{"formula": "cesium hexachlorotechnetate", "sg": "Fm-3m, no. 225", "xc": "r²SCAN", "ε at σ_max in tension [%]": 80, "theoretical tensile strength along a cube axis [GPa]": 4.10}